Calculated properties

1. Ag3 Bi2 [C2/m]: DFT (PBEsol) atomic volume 22.6 Å3/atom
2. Bi1 K4 Na2 P1 [P-6m2]: DFT (r2SCAN) atomic volume 34.8 Å3/atom